First-principles data

| compound | space group | theory | remark | mixing energy relative to TaPt8 and TaAg8 in the I4/mmm structure [meV/atom] |
|---|---|---|---|---|
| Pt2Ag6Ta | Immm | PBEsol | doubtful: the cell and its end members may not have kept one structure | 34.26 |